{"compound": "a-SnO2", "system": "one Kr atom, guest stationary in the most stable position of one cell, its centre 1.86 Å from the nearest atom of the empty glass, nearest guest–host pair Kr–O at 2.63 Å", "method": "r2SCAN+rVV10", "remark": "a learned potential made the glass", "Bader charge on Kr [e]": 0.00, "max. glass-atom displacement [angstrom]": 0.77, "glass strain energy [eV]": 1.21}
{"compound": "a-Ta2O5", "system": "one Kr atom, at one cell's bottleneck, in a ring of 6 Ta and 6 O atoms, centred 1.67 Å from the nearest atom of the undisturbed glass, closest contact Kr to O 2.55 Å, at the transition state", "method": "r2SCAN+rVV10", "remark": "a learned potential made the glass; bonds of the glass change; the energy may include a settling of the glass", "Bader charge on Kr [e]": 0.05, "max. glass-atom displacement [angstrom]": 1.02, "glass strain energy [eV]": 1.99}